{"compound": "dissociative (e,2e) ionization of gas-phase As(SiH3)3 to SiH3⁺ and neutral As(SiH3)2", "method": "PBE0-D3(BJ)//ωB97X-D3(BJ)", "remark": "not checked against measurements", "thermochemical threshold at 0 K [eV]": 11.07}
{"compound": "amorphous gallium zinc oxide with an atomic Ga:Zn ratio of 2:1", "system": "Ga atom (neighbours O at 1.82, 1.87, 1.92 and 1.96 Å; nearest metal Ga at 3.03 Å; 2.44 Å from the defect) at an O vacancy (charge +2; the missing O was bonded to 3 Ga; nearest metals Ga at 2.0 Å, Ga at 2.2 Å, Ga at 2.4 Å, Zn at 3.1 Å and Ga at 3.1 Å)", "method": "HSE06 on r²SCAN geometries", "remark": "such values missed their lab check; a learned potential made the glass", "NQCC C_Q for Ga-71 [MHz]": 44.8, "electric field gradient asymmetry parameter": 0.23}
{"compound": "otherwise clean Si(001)-2×1", "system": "reaction Ga(C2H5)2* → GaC2H5* + H* + C2H4(g) (β-hydride elimination; the group's β H atom goes to a surface Si atom that is three or more bonds from its site) at the two atoms of one dimer (Si-Ga(C2H5)2 and Si-H), 2.36 nm² cell", "method": "HSE06-D3(BJ)//r²SCAN+rVV10", "remark": "not checked against measurements; the surface rearranged as it relaxed", "forward barrier from the beginning of the reaction path [eV]": 0.59, "reverse barrier from the adsorbed products [eV]": 0.85}
{"compound": "amorphous HfO2 and amorphous SiO2 between TiN(001) electrodes with 1.7 more O per nm²", "system": "O atom (bonded to 2 Si at 1.63 to 1.65 Å with an angle of 125°; 3.9 Å into the amorphous SiO2 from the electrode's outer plane) in a stack", "method": "r2SCAN meta-GGA", "remark": "one small model of the interface", "Bader partial charge q of oxygen (ground state) [e]": -1.67, "number of screening electrons drawn onto the core-hole atom in states within roughly 1 eV of the Fermi energy": 0.00}
{"compound": "a parallel bilayer of MoSe2 on WSe2 in AbA CaC stacking", "system": "sites lettered from the bottom, anions in capitals, strained to a common lattice, in an applied vertical field D/ε0, positive upward, atoms held fixed", "method": "HSE06 on r²SCAN+rVV10 geometries", "remark": "not checked against measurements", "slope of the potential step versus applied field (out-of-plane electronic polarizability per unit area divided by ε_0) [Å]": 11.02}
{"compound": "RuCpEt(CO)2 adsorbed on Ru(0001), with a quarter layer of O in hcp hollows (2×2)", "system": "coverage 0.99 per nm², reacted: split into RuC7H5O2 (on Ru) and C2H5 (on Ru), 1 Ru-C bond opened", "method": "rev-vdW-DF2", "remark": "not checked against measurements; other products may be lower", "reaction energy for chemisorption from the gas, with reaction at the surface (negative = exothermic) [eV]": -3.02}
{"compound": "Ce replacing Al at the 180° (10-10) DW in wurtzite-phase AlN", "system": "inversion boundary IDB* with zigzag structure, defect with q = +1, periodic wall area 93 Å² per defect, wall moved without bending", "method": "r²SCAN+rVV10", "remark": "not checked against measurements", "domain-wall motion barrier without the defect, for the same wall area [eV]": 3.109}
{"compound": "polar orthorhombic (Pca21) ZrO2 with Mg on 3.12% of the cation sites and compensating vacancies on 1.56% of the O sites", "system": "(001) film at 0% biaxial strain, one quasi-random Zr31MgO63 cell", "method": "DFT-LDA", "remark": "not checked against measurements", "one third of the trace of the static dielectric tensor at fixed strain": 24.5, "ε⊥ (static, normal to the film plane, fixed strain)": 26.5, "⟨ε∞⟩": 5.41, "ε11^S (static, a = long axis)": 20.9, "ε22(0), electronic plus ionic, at fixed strain": 26.1, "low-frequency dielectric constant along [001], the polar axis, at constant strain": 26.5}